Simulation summary

Ba3PdIn3Sn2 (P-62m) | DFT (r2SCAN) | reflectance (450 nm) 50 % | reflectance (550 nm) 49 % | reflectance (633 nm) 54 % | reflectance (650 nm) 56 %
MgMn2(BO3)2 (R-3) | hybrid DFT (HSE06) | computed least direct gap 5.10 eV
Y3Mg3RhPd2 (P-62m) | DFT (r2SCAN) | colour CIELAB (L*) 77 | colour CIELAB (a*) 9 | colour CIELAB (b*) 5 | colour CIELAB (C*) 10
C7H4FeN3O2S2 (P-1) | r2SCAN+rVV10 | bulk modulus 13 GPa
Cr2SnPoO8 (Cmmm) | hybrid DFT (HSE06) | computed band gap 0.18 eV
C8H7FO3 (C2) | r2SCAN+rVV10 shifted to the HSE06 gap | onset of direct absorption at 1 per μm 4.53 eV | computed onset above band gap 0.08 eV | onset of direct absorption at 10 per μm 5.13 eV | direct absorption at 589 nm 0.00 per μm | efficiency of an ideal solar cell 0.5 μm thick by direct absorption 0.0 %
B33 ZrPd | DFT (r2SCAN) | wavelength (dip in reflectance) 400 nm | reflectance (dip in reflectance) 39 %
LaTaRu (P4/nmm), Ru-99 Moessbauer spectrometry | DFT (r2SCAN) | isomer shift against Ru metal (Ru) 0.32 mm/s | quadrupole coupling (Ru) 0.18 mm/s | field gradient Vzz (Ru) 2.35 ×10²¹ V/m² | field gradient's asymmetry (Ru) 0.00
La3PtCu (P-1) | DFT (r2SCAN) | resistivity times mean free path along worst axis 43.3 ×10⁻¹⁶ Ω m² | spin polarisation of current 18 %
Cu6MgS6 (R-3m) | DFT (r2SCAN) | mean Bader basin volume (Cu) 13.0 Å³ | mean Bader basin volume (Mg) 5.8 Å³ | mean Bader basin volume (S) 21.8 Å³
Sr2Ir2Al (Immm) | DFT (r2SCAN) | states at the Fermi level 0.37 per eV per atom
Rh2IrGa3 (P4/mmm) | DFT (r2SCAN) | field gradient Vzz (Rh) 0.10 ×10²¹ V/m² | field gradient's asymmetry (Rh) 0.00